First-principles data

According to DFT-PBEsol, the (10-10) surface of ZrTa2C3 in P-3m1 (8.3 Å film) has a workfunction of 4.5 eV.